low-density amorphous structure of InGaZnO₄ at 5.24 grams per cubic centimetre, O atom (bonded to 1 In and 2 Zn; to 1 In, 2 Ga and 1 Zn without the defect; 2.66 Å from the defect) at an O vacancy (charge +2; the missing O was bonded to 2 In and 2 Zn; nearest metals Zn at 2.3 Å, Zn at 3.1 Å, In at 3.1 Å and In at 3.2 Å) by r2SCAN (remark: not checked against measurements; a learned potential made the glass; without the cell's charged background, about 0.2 eV higher per unit of positive charge; with the core hole its sign may differ) → initial-state O 1s binding-energy shift (relative to its element's mean in the defect-free film) -0.58 eV, initial-state O 1s binding-energy shift (relative to the same atom without the defect) -0.55 eV